Calculated properties

formula; space group; case; theory; remark; result
monoclinic HfO2; P21/c; C on O's site next to La on Hf's site, on the O site with 4 Hf neighbours at a mean 2.20 Å, net spin 1 μB at charge 0 and 0 μB at charge -1; r2SCAN + one-dimensional multiphonon theory with HSE06 coupling; such values missed their lab check badly, and real capture can be far faster; σ_n(T = 300 K) for direct multiphonon capture of an electron at a defect of charge 0 1.3e-17 cm²
wurtzite GaN; P63mc; As on N's site next to a vacancy of N, net spin 1 μB at charge 0 and 0 μB at charge -1; r2SCAN + one-dimensional multiphonon theory with HSE06 coupling; "other routes probably dominate; such values missed their lab check badly, and real capture can be far faster"; direct non-radiative multiphonon capture cross-section for holes at 300 K, defect initially in charge state -1 1.1e-23 cm²
anatase titanium dioxide; -; nitrogen-for-oxygen substitution, spin-polarized, total moment 2 μB at charge state +3 and 1 μB at charge state +2, not the lowest-energy structure but a metastable one at charge state +2; HSE06 + one-dimensional multiphonon theory; "one charge is never the lowest (negative U); from an extrapolated curve; such values missed their lab check badly, and real capture can be far faster"; "σ_n(T = 300 K) for direct multiphonon capture of an electron at a defect of charge +3 2.5e-14 cm²; σ_n(T = 150 K) for direct multiphonon capture of an electron at a defect of charge +3 5.1e-14 cm²; σ_n(T = 450 K) for direct multiphonon capture of an electron at a defect of charge +3 1.5e-14 cm²; C_n (300 K, direct multiphonon capture, defect charge q = +3 before capture) 3.1e-07 cm³/s; activation energy of the electron capture cross-section near 300 K, charge state +3 -0.03 eV"